Calculated properties

Task: estimate the DFT-r2SCAN result for Si2O(BO3)2 in Cc.
Answer: magnetic moment per atom 0.00 μB/atom